Calculated properties

| Crystal | Space group | Method | min(donor d weight at VB edge, acceptor d weight at CB edge) [%] |
|---|---|---|---|
| ZnCoW2O8 | P2 | r2SCAN+U | 63 |
| MnTa2O5F2 | I-4m2 | r2SCAN+U | 7 |
| NaCoVSiO6 | C2 | r2SCAN+U | 66 |
| BiMnVO5 | P-1 | r2SCAN+U | 50 |